Calculated properties

With optB86b-vdW, we obtain for SiHF3 (R3m) a crystal density of 1.88 g cm⁻³.

Calculations on CsKMn3Al2O9 (Cmcm, no. 63) with r²SCAN+U yield a crystal density of 4.26 g cm⁻³.

Calculations on NaAlSbCl7 (Cc, no. 9) with GGA-PBE yield a crystal density of 2.03 g cm⁻³, a signed distance to the hull of all other phases (positive above) of 11 meV per atom and a cohesive energy of the solid of 3.11 eV per atom.

Calculations on Sm2RhZn (Fm-3m, no. 225) with GGA-PBE yield a crystal density of 8.59 g cm⁻³, a signed distance to the hull of all other phases (positive above) of 50 meV per atom and a N(E_F) of 0.64 per eV per atom.

With GGA-PBE, we obtain for CeRhAl4Si2 (P4/mmm, no. 123) a crystal density of 4.73 g cm⁻³, a signed distance to the hull of all other phases (positive above) of -32 meV per atom, a cohesive energy of the solid of 4.73 eV per atom and a N(E_F) of 0.73 per eV per atom.

With r²SCAN, we obtain for BaCa3O4 (Pm-3m, no. 221) a crystal density of 4.15 g cm⁻³ and a cohesive energy of the solid of 5.37 eV per atom.

With r²SCAN+U, we obtain for Mn3O4 (Pbcm, no. 57) a crystal density of 5.32 g cm⁻³ and a signed distance to the hull of all other phases (positive above) of 42 meV per atom. In the lab, Mn3O4 (hausmannite (alpha), I41/amd) shows a density of 4.84 g/cm³.

Calculations on Cs2Hg3S4 (Ibam, no. 72) with r²SCAN+rVV10 yield a crystal density of 6.33 g cm⁻³, a signed distance to the hull of all other phases (positive above) of -40 meV per atom and a cohesive energy of the solid of 2.54 eV per atom.

With GGA-PBE, we obtain for LiRh4Al8 (I4/mmm) a crystal density of 5.20 g cm⁻³, a cohesive energy of the solid of 4.68 eV per atom and a N(E_F) of 0.38 per eV per atom.

Calculations on Er5Mg3 (Im-3m, no. 229) (no spin) with GGA-PBE yield a crystal density of 6.82 g cm⁻³ and a N(E_F) of 1.57 per eV per atom.

With r²SCAN+rVV10, we obtain for Ta3NbB4S2 (P3m1, no. 156) (no spin) a crystal density of 9.33 g cm⁻³, a cohesive energy of the solid of 7.23 eV per atom and a N(E_F) of 0.11 per eV per atom.

With r²SCAN+rVV10, we obtain for Tl2TeSe4 (C2/m, no. 12) a crystal density of 6.94 g cm⁻³ and a cohesive energy of the solid of 2.80 eV per atom.

With r²SCAN, we obtain for K2CdO2 (Pbcn, no. 60) a crystal density of 3.88 g cm⁻³, a signed distance to the hull of all other phases (positive above) of -22 meV per atom and a cohesive energy of the solid of 2.99 eV per atom.

Calculations on KCr2OF5 (P4/mmm, no. 123) with PBE+U yield a crystal density of 3.46 g cm⁻³.

Calculations on Pd3Zn4 (R-3m, no. 166) with r²SCAN yield a crystal density of 9.86 g cm⁻³, a signed distance to the hull of all other phases (positive above) of 38 meV per atom, a cohesive energy of the solid of 3.09 eV per atom and a N(E_F) of 0.24 per eV per atom.

Calculations on Ir3TeI3Br4 (P3m1, no. 156) with r²SCAN yield a crystal density of 7.03 g cm⁻³, a signed distance to the hull of all other phases (positive above) of 28 meV per atom and a cohesive energy of the solid of 3.28 eV per atom.

With rev-vdW-DF2, we obtain for PNCl2 (P41) a crystal density of 2.22 g cm⁻³ and a signed distance to the hull of all other phases (positive above) of -24 meV per atom. In experiments on PNCl2 (cyclic tetramer), the density is 2.18 g/cm³.

Calculations on RbTiF4 (Cmcm, no. 63) with r²SCAN+U yield a crystal density of 3.40 g cm⁻³ and a signed distance to the hull of all other phases (positive above) of -44 meV per atom.

Calculations on Rb2NaIrH6 (Fm-3m, no. 225) with r²SCAN+rVV10 yield a crystal density of 4.66 g cm⁻³, a signed distance to the hull of all other phases (positive above) of 23 meV per atom and a cohesive energy of the solid of 2.87 eV per atom.

With GGA-PBE, we obtain for Ni2Al2Si (P-3m1, no. 164) a crystal density of 4.98 g cm⁻³, a signed distance to the hull of all other phases (positive above) of -20 meV per atom, a cohesive energy of the solid of 4.75 eV per atom and a N(E_F) of 0.26 per eV per atom.

Calculations on PdCuZn2 (Fm-3m) with r²SCAN yield a crystal density of 9.39 g cm⁻³, a signed distance to the hull of all other phases (positive above) of 25 meV per atom, a cohesive energy of the solid of 3.06 eV per atom and a N(E_F) of 0.30 per eV per atom.

With GGA-PBE, we obtain for Sr2ScTaO6 (Fm-3m) a crystal density of 6.09 g cm⁻³ and a cohesive energy of the solid of 6.60 eV per atom.

With r²SCAN+rVV10, we obtain for Rb5NaSe3 (Imm2) a crystal density of 3.20 g cm⁻³, a signed distance to the hull of all other phases (positive above) of 57 meV per atom and a cohesive energy of the solid of 2.71 eV per atom.

Calculations on LuBe2Si2 (I4/mmm) with r²SCAN yield a crystal density of 5.84 g cm⁻³, a cohesive energy of the solid of 4.52 eV per atom and a N(E_F) of 0.31 per eV per atom.

Calculations on WSe2 (R3m, no. 160) with r²SCAN+D4 yield a crystal density of 8.69 g cm⁻³ and a signed distance to the hull of all other phases (positive above) of 13 meV per atom. In the lab, WSe2 (hexagonal, P63/mmc) shows a density of 9.2 g/cm³ (298 K).

With r²SCAN+rVV10, we obtain for brucite-type Zn(OH)2 a crystal density of 4.18 g cm⁻³, a signed distance to the hull of all other phases (positive above) of 17 meV per atom and a cohesive energy of the solid of 3.70 eV per atom. In experiments on Zn(OH)2 (P-3m1), the density is 4 g/cm³ (CdI2 type (C6), high-pressure form, powder, synthesised above 120 kbar at 400 C).

With r²SCAN, we obtain for Mn2Ni4Zn (P2/m, no. 10) a crystal density of 8.33 g cm⁻³, a signed distance to the hull of all other phases (positive above) of 48 meV per atom, a cohesive energy of the solid of 4.00 eV per atom and a N(E_F) of 0.43 per eV per atom.

Calculations on CsTi2As2 (I4/mmm, no. 139) with r²SCAN yield a crystal density of 4.48 g cm⁻³, a cohesive energy of the solid of 4.00 eV per atom and a N(E_F) of 0.638 per eV per atom.

With r²SCAN, we obtain for Zn(OH)2·H2O (Pc, no. 7) a crystal density of 3.06 g cm⁻³, a signed distance to the hull of all other phases (positive above) of 37 meV per atom and a cohesive energy of the solid of 3.57 eV per atom.

With r²SCAN, we obtain for Gd3Yb3Tl2N (R3m, no. 160) a crystal density of 10.11 g cm⁻³, a signed distance to the hull of all other phases (positive above) of 43 meV per atom, a cohesive energy of the solid of 3.69 eV per atom and a N(E_F) of 0.87 per eV per atom.

Calculations on B20 CoSi (P213) with r²SCAN yield a crystal density of 6.86 g cm⁻³, a signed distance to the hull of all other phases (positive above) of -105 meV per atom, a cohesive energy of the solid of 5.18 eV per atom and a N(E_F) of 0.14 per eV per atom. In the lab, it shows a density of 6.571 g/cm³ (FeSi type, X-ray).

With GGA-PBEsol, we obtain for TiOF2 (P3121, no. 152) a crystal density of 3.06 g cm⁻³. Measurements on TiOF2 (cubic, Pm-3m) find a density of 3.09 g/cm³ (X-ray diffraction).